Within SevenNet-l3i5+D3(BJ) (machine-learned potential), GdSeF (space group P4/nmm) is found to have a G_VRH of 45.10 GPa, a Hill Young's modulus E_H of 117.8 GPa, a second-order elastic constant C11 of 153.3 GPa, a second-order elastic constant C12 of 83.37 GPa, a second-order elastic constant C13 of 71.16 GPa and a second-order elastic constant C33 of 151.0 GPa.

AgInGeTe4 (space group I-4) was studied in PBEsol, where its θ_D from elastic constants equals 150.1 K.

Within PBEsol, Sc2TeSe3 (space group P1) is found to have a largest normal-mode wavenumber at the simulation cell's Brillouin-zone center of 280.4 cm^-1 and a mixing energy relative to ScSe2 and ScTe2 in the C2/m structure of 14.49 meV per atom.

AlIn5P6 (space group P3m1) was studied in HSE06, where its formation enthalpy equals -0.38 eV/atom.

OsNaO3 (space group R-3c) was studied in PBEsol, where its ρ_calc equals 8.007 g/cm3, its average nearest-neighbor distance equals 2.004 Å, its lattice parameter a equals 5.361 Å, its cell parameter along the c axis equals 13.06 Å and its avg. NN distance at the Os site (6 neighbors) equals 1.931 Å.

Within PBEsol, Cu2MgBaP2 (space group P-3m1) (+0.5% biaxial strain parallel to (11-20)) is found to have a density of states within about 0.2 eV of the Fermi energy of 0.112 states/eV per atom, a strain energy per atom of 0.451 meV per atom and an average in-plane normal stress (+ tensile, − compressive) of 0.775 GPa.

Within PBE0, In2Al3P5 (space group I-4m2) (at 3 GPa) is found to have a cell volume per atom of 21.7 Å3/atom.

Cu2CdSiSSe3 (space group Cm) (-1.6% uniaxial strain along [100]) was studied in r2SCAN (remark: without LO-TO splitting), where its maximum zone-center phonon frequency (no LO-TO splitting) equals 466 cm^-1.

Within HSE06, Ir3CoW2 (space group R-3m) (remark: not the ground state) is found to have a calculated E_g of 0.00 eV.

Si2CGe (space group P3m1) (+1.6% biaxial strain in the (0001) plane) was studied in r2SCAN+SOC, where its cell volume per atom equals 15.6 Å3/atom.

Ru2NbTi (space group P4/mmm) was studied in PET-OMAD-S (machine-learned potential), where its G_VRH equals 69.09 GPa, its Hill Young's modulus E_H equals 188.0 GPa, its second-order elastic constant C11 equals 324.9 GPa, its second-order elastic constant C12 equals 160.1 GPa, its second-order elastic constant C13 equals 187.8 GPa and its second-order elastic constant C33 equals 305.2 GPa.

Within HSE06, Sc2NiAg (space group P4/mmm) is found to have a formation enthalpy of -0.40 eV/atom.

Mn2MgP2 (space group P-3m1) was studied in r2SCAN, where its density of states within about 0.2 eV of the Fermi energy equals 0.547 states/eV per atom, its near-E_F spin polarization equals -4.31 % and its maximum atom-resolved spin moment equals 2.757 μB.

H4GeNCl3 (space group R3) was studied in HSE06+D3, where its calculated minimum direct energy gap equals 3.678 eV.

Within HSE06, Pt2Tl4S2TeSe (space group Cm) (remark: doubtful) is found to have a calculated minimum direct energy gap of 0.726 eV.

Within PBEsol, Ag2ScYS4 (space group Cmm2) (remark: doubtful) is found to have an average electronic part of the relative permittivity of 9.466 and a n_∞ (orientational average) of 3.077.